Computed values

## V_O + 2 F near the a-Al2O3/a-SiO2 interface, 1.7 Å into the amorphous SiO2 from interface 1
HSE06 results
remark: one site in one model; includes a wider rearrangement of the stack; not checked against measurements
EB (positive = exothermic binding) from 2 atomic F, same charge +1 on both sides of the reaction: 9.24 eV
EB (positive = exothermic binding) from 2 atomic F, same charge 0 on both sides of the reaction: 10.71 eV
binding energy of 2 F relative to free atoms (positive = bound), with the Fermi level at midgap of amorphous Al2O3: 10.71 eV
total detachment energy of 2 F to free atoms, Fermi level at the conduction band edge of amorphous Al2O3: 10.71 eV